Q: What does r²SCAN give for Hf2NbC2 (C2/c, no. 15)?
A: The calculated band gap with spin-orbit coupling is 0.00 eV.

Task: estimate the r2SCAN+rVV10 result for CaYBi (I4/mmm, no. 139).
Answer: calculated band gap with spin-orbit coupling 0.00 eV